| Formula | Symmetry | Case | lab value | Method | Remark | Result |
|---|---|---|---|---|---|---|
| CsBrF2 | Pnnm | at 6 GPa | - | PBEsol | - | average ε_∞ 3.021; direction-averaged n(0) 1.738 |
| zinc telluride | I4/m | - | ZnTe (cubic, point group -43m, F-43m): refractive index = 2.93 (single crystal, at 690 nm); ZnTe (sphalerite, F-43m): electronic permittivity = 7.28 | N12 | doubtful | average ε_∞ 7.141; direction-averaged n(0) 2.672 |
| MgHfGeO5 | Cmc21 | - | - | r2SCAN+D3(BJ)-ATM | - | average ε_∞ 3.588; direction-averaged n(0) 1.894 |
| CsNa2TlCl4 | P2/m | - | - | AK13 | - | average ε_∞ 2.446; direction-averaged n(0) 1.564 |
| AgAlSnS4 | I-4 | - | - | r²SCAN | - | average ε_∞ 5.627; direction-averaged n(0) 2.372; n_e − n_o -0.039 |
| Ba4YLu3O10 | C2 | - | - | PBEsol | - | average ε_∞ 4.118; direction-averaged n(0) 2.029 |
| CaInAlCl2F4 | C2 | - | - | PBEsol | - | average ε_∞ 2.807; direction-averaged n(0) 1.675 |
| Sc4La3BiO12 | P1 | -2% (001) biaxial strain | - | r2SCAN+D3(BJ)-ATM | - | average ε_∞ 4.919; direction-averaged n(0) 2.218 |